First-principles data

Task: estimate the SOGGA11 result for Li substituting for Ga in Ta2GaC MAX phase [P63/mmc] (1 in 8).
Answer: electronic density of states near the Fermi level (within about 0.4 eV) 0.351 states/eV per atom

Task: estimate the optB86b-vdW result for BaRh3Ge2 [No. 191].
Answer: electronic density of states near the Fermi level (within about 0.4 eV) 0.363 states/eV per atom

Task: estimate the r2SCAN+SOC result for a neutral silicon-on-gallium antisite (Si_Ga) in V5Ga2Si [No. 69] (32-site supercell).
Answer: electronic density of states near the Fermi level (within about 0.4 eV) 0.536 states/eV per atom

Task: estimate the GGA-PBEsol result for ScNiNO [No. 47].
Answer: electronic density of states near the Fermi level (within about 0.4 eV) 0.329 states/eV per atom and highest spin moment of any atom 1.151 μB